Simulation summary

According to SCAN, V<sub>2</sub>ScN<sub>2</sub>Cl (P-6m2, #187) has a DOS within ~0.2 eV of E<sub>F</sub> of 0.672 states/eV per atom. According to DFT (r2SCAN), Cr<sub>4</sub>CoFe<sub>7</sub>O<sub>16</sub> (P-4m2, #115) has a maximum local spin moment of 3.980 μ_B. According to DFT (r2SCAN), NbTa<sub>5</sub>N<sub>6</sub> (Cm, #8) (+3% uniaxial strain along [100], other dimensions held) (remark: doubtful) has a DOS within ~0.4 eV of E<sub>F</sub> of 0.108 states/eV per atom. According to DFT-PBEsol, ordered Mg<sub>0.5</sub>Cd<sub>0.5</sub>Sn<sub>0.5</sub>Ge<sub>0.5</sub>O<sub>3</sub> (R3, #146) (+2% uniaxial strain along [1-100], other dimensions held) has an electron band mass of 0.22 m0. According to PET-OMat-S (machine-learned potential), MoV<sub>3</sub>O<sub>6</sub> (R3, #146) (-1.2% uniaxial strain along [0001]) (remark: doubtful: it relaxed to a cell whose proportions differ from the given one's by over 8%) has a volume of 11.1 Å³ per atom. According to DFT-PBE, Pb2ZrSnO6 (P4mm) has a hole effective mass m<sub>h</sub>* harmonically averaged over directions of 0.726 m0. At the DFT-PBE level, GaSc<sub>3</sub>Si (Pm-3m, #221) shows a bulk modulus B of 59 GPa. According to RPBE, Ge3TiO8 (Cmmm) (remark: doubtful: the gap is so narrow that the bands may be inverted) has a hole effective mass m<sub>h</sub>* harmonically averaged over directions of 1.306 m0.